[DFT (LDA)] NiAs-type nickel bismuthide (No. 194), +2% uniaxial strain along [0001]: N(E) within ~0.2 eV of EF = 0.640 states/eV per atom, average electron speed at the Fermi level = 6.145 10⁵ m/s, strain-induced change in total energy = 2.434 meV/atom, uniaxial normal stress (compression negative) = 1.893 GPa
[DFT (PBEsol)] PbSnI6, sheet, +2.4% biaxial strain in its plane: average nearest-neighbor distance ⟨dNN⟩ = 2.916 Å, geometric thickness (center to center of the outermost atoms) = 3.391 Å, shortest Sn–neighbor distance in the first coordination shell = 2.873 Å, longest center-to-vertex distance in the Sn coordination polyhedron = 2.879 Å
[DFT (r2SCAN)] O8Si3Sn (No. 12), -0.5% biaxial strain in the (100) plane: a-axis lattice constant = 8.602 Å, unit cell dimension b = 5.637 Å, lattice parameter c = 4.325 Å, crystallographic density Dx = 5.243 g/cm3, average nearest-neighbor distance ⟨dNN⟩ = 1.798 Å, shortest Si–neighbor distance in the first coordination shell = 1.756 Å
[DFT (PBE)] AlBiO4 (No. 186): crystallographic density Dx = 3.144 g/cm3, average nearest-neighbor distance ⟨dNN⟩ = 1.787 Å, a-axis lattice constant = 6.078 Å, lattice parameter c = 9.903 Å, mean bond length between the Bi site and its 4 nearest neighbours = 1.968 Å
[optB88-vdW] NaSb (No. 123), on the lattice of NaBi: lowest zone-center optical phonon frequency (negative if imaginary) = 101.4 cm⁻¹
[PBEsol+D3(BJ)] CaMg2AsBi (P3m1): computed band gap = 0.5 eV
[DFT (PBE)] Co2NiRu (No. 123), at 6 GPa (remark: doubtful): total magnetic moment per atom = 1.2 μB per atom
[DFT (PBE)] MoRu (No. 164): N(E) within ~0.2 eV of EF = 0.925 states/eV per atom, average electron speed at the Fermi level = 4.331 10⁵ m/s
[PBE+D3(BJ)] AgBiCl4 (C2/m): volume = 28 A^3/atom
[DFT (r2SCAN)] silver selenide (Ag2Se) (No. 64): enthalpy of formation = -0.1 eV per atom [expt.: Ag2Se (P212121): formation enthalpy -37.67 kJ/mol]
[AM05] GeSi10Sn (No. 8), -1% biaxial strain in the (100) plane: electron band mass = 0.27 m₀
[DFT (PBE)] Cu7Zn (No. 10), +1.6% biaxial strain in the (001) plane: density of states at the Fermi energy = 0.282 states/eV per atom, strain-induced change in total energy = 4.435 meV/atom, mean in-plane stress (negative in compression) = 3.727 GPa
[DFT (PBEsol)] Be3In (P-6m2), on the lattice of Be3Al: lowest zone-center optical phonon frequency (negative if imaginary) = 34.74 cm⁻¹
[DFT (PBE)] Hf3NbO8 (No. 115): crystallographic density Dx = 9.426 g/cm3, average nearest-neighbor distance ⟨dNN⟩ = 2.057 Å, a-axis lattice constant = 3.583 Å, lattice parameter c = 10.38 Å, mean bond length between the Nb site and its 4 nearest neighbours = 2.043 Å
[DFT (PBE)] A15 niobium-germanium (No. 223): a-axis lattice constant = 5.163 Å, crystallographic density Dx = 8.478 g/cm3, average nearest-neighbor distance ⟨dNN⟩ = 2.658 Å [expt.: a = 5.143 Å (A15, CVD, unirradiated, about 76 at% Nb, X-ray diffraction), density 8.47 g/cm³ (β-W type, X-ray density)]
[GW (G0W0@PBE)] Cu2InO4Sc (No. 164): computed minimum direct band gap = 2.001 eV
[DFT (PBEsol)] Pb8S3Se5 (No. 47): volume = 27 A^3/atom
[DFT (PBEsol)] La8N4O3Se3 (No. 6): enthalpy of formation = -2.1 eV per atom
[SCAN] CN2Ta2Ti (No. 8): N(E) within ~0.4 eV of EF = 0.359 states/eV per atom
[DFT (PBE)] Zn4S2SeTe (P1), P1 order with 54% unlike pairs: ΔE relative to the Cm configuration = 0.222 meV/atom
[DFT (LDA)] Au3Sn (No. 187), at 5 GPa: volume = 18 A^3/atom
[DFT (PBEsol)] MoO6W (No. 35), -1.5% uniaxial strain along [001] (remark: doubtful): hole effective mass (harmonic mean over directions) = 1.746 m₀
[DFT (PBE)] CoO6Sc2Zr (No. 225): largest atomic spin magnetic moment = 0.197 μB
[PET-OMAD-S (machine-learned potential)] Al2Ga (No. 139): enthalpy of formation = 0.0 eV per atom